Calculated properties

UCoGa$_5$ (space group P4/mmm, tetragonal), uniaxial strain ε = +3% along [001]; GGA-PBEsol (remark: without LO-TO splitting); highest zone-center phonon frequency 260 cm⁻¹
InAlO$_3$ (space group R3c, rhombohedral), (0001)-plane biaxial strain: -1.5%, cell clamped out of plane; GGA-PBEsol (remark: without LO-TO splitting); highest zone-center phonon frequency 707 cm⁻¹
SrNiPdSi (space group R3m); SevenNet-l3i5 (machine-learned potential) (remark: without LO-TO splitting); highest zone-center phonon frequency 333 cm⁻¹
Fe2Co5Ni (space group I4/mmm); DFT-LDA (remark: without LO-TO splitting); highest zone-center phonon frequency 309 cm⁻¹
SrTiAs2O8 (space group C2/c); SevenNet-0+D3(BJ) (machine-learned potential) (remark: without LO-TO splitting); highest zone-center phonon frequency 901 cm⁻¹
Zn$_2$MnO$_3$ (space group P$\bar{3}$m1, trigonal); rigid-ion Morse (force field) (remark: without LO-TO splitting); highest zone-center phonon frequency 681 cm⁻¹
NaCaTlSi (space group F$\bar{4}$3m, cubic); GGA-PBEsol (remark: without LO-TO splitting); highest zone-center phonon frequency 185 cm⁻¹
SrGaSiH (space group P3m1, trigonal), biaxial ε$_∥$ = -1.2%, (10$\bar{1}$0) plane; PET-MAD-S 1.6+D3(BJ) (machine-learned potential) (remark: without LO-TO splitting); highest zone-center phonon frequency 1140 cm⁻¹
Ge$_2$SeTe, two-dimensional crystal, biaxial in-plane strain ε = +1.5%; GGA-PBEsol (remark: without LO-TO splitting); highest zone-center phonon frequency 228 cm⁻¹
TlSbF6 (space group R-3); SevenNet-l3i5 (machine-learned potential) (remark: without LO-TO splitting); highest zone-center phonon frequency 605 cm⁻¹
tetragonal CHN (space group I4mm), at 1 GPa; PET-OMAD-S+D3(BJ) (machine-learned potential) (remark: without LO-TO splitting); highest zone-center phonon frequency 3014 cm⁻¹
FeV$_3$P$_4$ (space group Pm, monoclinic); PET-OMat-S (machine-learned potential) (remark: without LO-TO splitting); highest zone-center phonon frequency 433 cm⁻¹